Calculated properties

Compound & Symmetry & Case & measured & Theory & Result \\
\hline
yttrium nickel nitride Y2NiN2 & I4/mmm, no. 139 & (001) slab, film thickness 11.9 Å & - & r2SCAN & N(E) within ~0.2 eV of EF 0.283 states/eV per atom \\
intermetallic CoFe & Pm-3m, no. 221 & - & ordered moment 3 μB (CuZn type, for Fe, ordered state) & r2SCAN & N(E) within ~0.2 eV of EF 0.356 states/eV per atom; average vF 5.907 10⁵ m/s; near-EF spin polarization -22.03 %; largest single-site spin moment (m_max) 3.113 Bohr magnetons; element-resolved orbital moment for the most magnetic element 0.053 Bohr magnetons \\
PuSbTe & P4/nmm, no. 129 & - & - & r2SCAN & N(E) within ~0.2 eV of EF 0.486 states/eV per atom; near-EF spin polarization 55.57 %; largest single-site spin moment (m_max) 4.864 Bohr magnetons \\
VMo2CrN4 & P3m1 & (11-20) surface, 4.2 Å film & - & PBEsol & N(E) within ~0.2 eV of EF 0.719 states/eV per atom \\